DFT results

Li2 Rb1 Sb1 (space group Fm-3m) was studied in DFT (PBEsol), where its D_calc equals 3.740 g/cm³, its ⟨d_NN⟩ equals 3.171 angstrom, its unit-cell edge length a equals 7.323 angstrom and its average Rb-site bond length (8 nearest neighbors) equals 3.171 angstrom.
Within DFT (PBEsol), full-Heusler VNi2Sn is found to have a lowest ω_opt(Γ) (< 0 if imaginary) of 122.6 cm⁻¹.
Within SCAN+rVV10, AlNbO4 (space group Cmmm) (+1.5% uniaxial strain along [100]) is found to have an energy difference ΔE with respect to the unstrained lattice of 4.041 meV per atom and an applied uniaxial stress (σ > 0 for tension) of 8.837 GPa.
Within Stillinger-Weber (force field), HgZn2SeTe2 (space group Imm2) (+1% uniaxial strain along [010]) is found to have a mean atomic volume of 28 A^3/atom.
Se2 Sn1 Te2 Ti1 (space group C2) was studied in DFT (r2SCAN), where its unit-cell edge length a equals 8.756 angstrom, its unit-cell parameter b equals 11.00 angstrom, its lattice parameter c equals 6.190 angstrom, its D_calc equals 4.655 g/cm³, its ⟨d_NN⟩ equals 2.503 angstrom and its average nearest-neighbor distance around Te (CN = 2) equals 2.692 angstrom.
Hf1 Ni4 (space group I4/m) was studied in DFT (PBEsol), where its heat of formation equals -0.3 eV per atom.
In2 Pd1 (space group P4/mmm) was studied in SevenNet-l3i5 (machine-learned potential), where its C44 equals 2.55 GPa, its Poisson's ratio (Voigt–Reuss–Hill average) equals 0.432, its polycrystalline longitudinal sound velocity equals 2.993 km s⁻¹, its transverse elastic wave velocity in the polycrystal equals 1.037 km s⁻¹ and its θ_D from the mean sound velocity equals 124.8 K.
Within DFT (r2SCAN), B1 Ga2 In1 P1 Sb3 (space group Cm) (-1% (010) biaxial strain) is found to have a unit-cell edge length a of 13.74 angstrom, a unit-cell parameter b of 4.146 angstrom, a lattice parameter c of 7.122 angstrom, a D_calc of 5.487 g/cm³, a ⟨d_NN⟩ of 2.363 angstrom and a minimum first-shell coordination distance d_min of In of 2.519 angstrom.